monoclinic gold(III) chloride (AuCl3) in P21/c ((001) in-plane biaxial strain of +3%, no out-of-plane cell relaxation) was studied in rev-vdW-DF2 (remark: doubtful), where its hole mass (harmonic mean over directions) equals 2.515 m_e. Within r2SCAN, monoclinic K4LiCuAsBi in Cm is found to have a mean electron effective mass of 0.22 electron masses.